NbO (niobium monoxide) in Pm-3m, cubic, (110) surface, 6.9 Å film
functional: PBEsol
specific surface energy: 2.8 J m⁻²

In3Al2PAs4 in R3m, (11-20) surface, 8.4 Å film
functional: PBE
specific surface energy: 0.5 J m⁻²

wurtzite gallium antimonide(10-10) surface, 3.7 Å film
functional: LDA
remark: doubtful: it includes the strain energy of another functional's geometry
specific surface energy: 0.5 J m⁻²

tetragonal strontium magnesium tungstate(100) surface, 8.2 Å film
functional: r2SCAN
specific surface energy: 1.5 J m⁻²